Simulation summary

Formula & Space group & Theory & Result \\
\hline
IrTmGe & Pnma, no. 62 & r2SCAN & elastic constant (C11) 238 GPa; elastic constant (C12) 75.6 GPa; elastic constant (C13) 114 GPa; elastic constant (C22) 256 GPa; elastic constant (C23) 141 GPa; elastic constant (C33) 243 GPa \\
AgRbO$_2$ & Cmcm, no. 63 & HSE06 & computed band gap 2.75 eV \\